First-principles data

At the r2SCAN+rVV10 level, the reaction O-[C8H11O2Si]* + HfCl4 → O-HfCl3* + [C8H11O2Si]Cl at a full inhibitor layer of trimethoxy(phenyl)silane (bound by SiPh(OMe)3 + H* → SiC8H11O2* + CH4O; 2.1 per nm²) on a-SiO2 (4.1 OH/nm²) (1.45 nm² cell) (remark: one patch of a glass that a learned potential made; the slab has a lower form) shows a partial charge of the reacting O atom at the transition state from Bader analysis of -1.57 e, a partial charge of the reacting Si atom at the transition state from Bader analysis of 3.14 e, a partial charge of the reacting Hf atom at the transition state from Bader analysis of 2.48 e and a partial charge of the reacting Cl atom at the transition state from Bader analysis of -0.73 e.